## SnHfO<sub>4</sub> (C2/c, No. 15)
optB88-vdW results
theoretical smallest direct gap: 3.388 eV